compound & symmetry & theory & result \\
\hline
PtCa3 & Cmcm, #63 & r2SCAN+rVV10 & plasma energy 2.60 eV; RMS Fermi velocity 4.23 ×10⁵ m/s; resistivity–mean free path product (ρλ) 33.7 ×10⁻¹⁶ Ω m²; plasma frequency along the direction where it is lowest 2.07 eV; ωp,max 3.18 eV; electrical resistivity times electron mean free path (ρ·λ) for transport along the best axis 25.5 ×10⁻¹⁶ Ω m² \\
Ni8N & Fm-3m, #225 & r2SCAN meta-GGA & plasma energy 2.90 eV; RMS Fermi velocity 1.62 ×10⁵ m/s; resistivity–mean free path product (ρλ) 10.9 ×10⁻¹⁶ Ω m²; spin polarization P of the electric current -27 % \\
GdCoC & P42/mmc & r2SCAN meta-GGA & plasma energy 1.87 eV; RMS Fermi velocity 1.99 ×10⁵ m/s; resistivity–mean free path product (ρλ) 32.1 ×10⁻¹⁶ Ω m²; plasma frequency along the direction where it is lowest 1.80 eV; ωp,max 2.01 eV; electrical resistivity times electron mean free path (ρ·λ) for transport along the best axis 23.6 ×10⁻¹⁶ Ω m² \\
AuPd7Sb2 & I4/mmm, #139 & r2SCAN meta-GGA & plasma energy 5.15 eV; RMS Fermi velocity 7.06 ×10⁵ m/s; resistivity–mean free path product (ρλ) 14.3 ×10⁻¹⁶ Ω m²; plasma frequency along the direction where it is lowest 4.79 eV; ωp,max 5.80 eV; electrical resistivity times electron mean free path (ρ·λ) for transport along the best axis 11.9 ×10⁻¹⁶ Ω m² \\
Sn3InCo & C2/m, #12 & r2SCAN meta-GGA & plasma energy 3.84 eV; RMS Fermi velocity 5.47 ×10⁵ m/s; resistivity–mean free path product (ρλ) 19.6 ×10⁻¹⁶ Ω m²; plasma frequency along the direction where it is lowest 3.71 eV; ωp,max 3.92 eV; electrical resistivity times electron mean free path (ρ·λ) for transport along the best axis 18.7 ×10⁻¹⁶ Ω m² \\
AgNi5Sc6 & Cmmm, #65 & r2SCAN meta-GGA & plasma energy 5.60 eV; RMS Fermi velocity 5.41 ×10⁵ m/s; resistivity–mean free path product (ρλ) 8.74 ×10⁻¹⁶ Ω m²; plasma frequency along the direction where it is lowest 5.54 eV; ωp,max 5.67 eV; electrical resistivity times electron mean free path (ρ·λ) for transport along the best axis 8.56 ×10⁻¹⁶ Ω m² \\
SnPtSr & C2/m, #12 & r2SCAN meta-GGA & plasma energy 3.63 eV; RMS Fermi velocity 5.76 ×10⁵ m/s; resistivity–mean free path product (ρλ) 23.1 ×10⁻¹⁶ Ω m²; plasma frequency along the direction where it is lowest 2.38 eV; ωp,max 4.62 eV; electrical resistivity times electron mean free path (ρ·λ) for transport along the best axis 14.4 ×10⁻¹⁶ Ω m² \\
BiCu4Ba2Sb3 & P-4m2, #115 & r2SCAN meta-GGA & plasma energy 4.46 eV; RMS Fermi velocity 7.74 ×10⁵ m/s; resistivity–mean free path product (ρλ) 20.6 ×10⁻¹⁶ Ω m²; plasma frequency along the direction where it is lowest 2.22 eV; ωp,max 5.23 eV; electrical resistivity times electron mean free path (ρ·λ) for transport along the best axis 15.4 ×10⁻¹⁶ Ω m² \\
AlRhFeMn & P-4m2, #115 & r2SCAN meta-GGA & plasma energy 2.81 eV; RMS Fermi velocity 2.83 ×10⁵ m/s; resistivity–mean free path product (ρλ) 24.0 ×10⁻¹⁶ Ω m²; plasma frequency along the direction where it is lowest 2.55 eV; ωp,max 2.94 eV; electrical resistivity times electron mean free path (ρ·λ) for transport along the best axis 20.4 ×10⁻¹⁶ Ω m² \\
Pt2Mg9Ca & I4_1/amd, #141 & r2SCAN meta-GGA & plasma energy 3.66 eV; RMS Fermi velocity 4.50 ×10⁵ m/s; resistivity–mean free path product (ρλ) 17.9 ×10⁻¹⁶ Ω m²; plasma frequency along the direction where it is lowest 3.37 eV; ωp,max 3.80 eV; electrical resistivity times electron mean free path (ρ·λ) for transport along the best axis 17.1 ×10⁻¹⁶ Ω m² \\
Cu2Co15La2 & R-3m, #166 & r2SCAN meta-GGA & plasma energy 3.10 eV; RMS Fermi velocity 2.60 ×10⁵ m/s; resistivity–mean free path product (ρλ) 18.5 ×10⁻¹⁶ Ω m²; plasma frequency along the direction where it is lowest 3.05 eV; ωp,max 3.13 eV; electrical resistivity times electron mean free path (ρ·λ) for transport along the best axis 18.1 ×10⁻¹⁶ Ω m² \\
Al4Ir5Mg & P4/mmm, #123 & r2SCAN meta-GGA & plasma energy 5.19 eV; RMS Fermi velocity 10.9 ×10⁵ m/s; resistivity–mean free path product (ρλ) 20.5 ×10⁻¹⁶ Ω m²; plasma frequency along the direction where it is lowest 4.78 eV; ωp,max 5.38 eV; electrical resistivity times electron mean free path (ρ·λ) for transport along the best axis 18.8 ×10⁻¹⁶ Ω m² \\
V6CN2 & P4_2/mnm, #136 & r2SCAN meta-GGA & plasma energy 3.77 eV; RMS Fermi velocity 2.51 ×10⁵ m/s; resistivity–mean free path product (ρλ) 9.28 ×10⁻¹⁶ Ω m²; plasma frequency along the direction where it is lowest 3.23 eV; ωp,max 4.01 eV; electrical resistivity times electron mean free path (ρ·λ) for transport along the best axis 8.42 ×10⁻¹⁶ Ω m² \\
Sn6Ir4Ba & I-42m, #121 & r2SCAN meta-GGA & plasma energy 2.85 eV; RMS Fermi velocity 5.76 ×10⁵ m/s; resistivity–mean free path product (ρλ) 37.0 ×10⁻¹⁶ Ω m²; plasma frequency along the direction where it is lowest 1.47 eV; ωp,max 3.33 eV; electrical resistivity times electron mean free path (ρ·λ) for transport along the best axis 28.2 ×10⁻¹⁶ Ω m² \\
InCdAu4Y2 & P4/mmm, #123 & r2SCAN meta-GGA & plasma energy 5.99 eV; RMS Fermi velocity 7.83 ×10⁵ m/s; resistivity–mean free path product (ρλ) 11.6 ×10⁻¹⁶ Ω m²; plasma frequency along the direction where it is lowest 5.97 eV; ωp,max 6.02 eV; electrical resistivity times electron mean free path (ρ·λ) for transport along the best axis 11.5 ×10⁻¹⁶ Ω m² \\
PdMoNb14 & P4/mmm, #123 & r2SCAN meta-GGA & plasma energy 6.16 eV; RMS Fermi velocity 5.38 ×10⁵ m/s; resistivity–mean free path product (ρλ) 7.52 ×10⁻¹⁶ Ω m²; plasma frequency along the direction where it is lowest 6.07 eV; ωp,max 6.20 eV; electrical resistivity times electron mean free path (ρ·λ) for transport along the best axis 7.38 ×10⁻¹⁶ Ω m² \\